the reaction 3 MoO2F2(g) + 2 CH3CH2I(g) → Mo(s) + 2 MoOF3(g) + 4 CO(g) + 5 H2(g) + 2 I(g) by ωB97M-V with measured sublimation enthalpies (remark: this method missed its lab check) -> ΔH(298 K) of reaction 7.32 eV